Computed values

According to PBE0, ilmenite iron(II) titanate has a spin contribution to the Fe magnetic moment of 3.43 μB. Measurements on FeTiO3 (R-3) find an ordered moment of 4 μB (for Fe, approximate, neutron diffraction).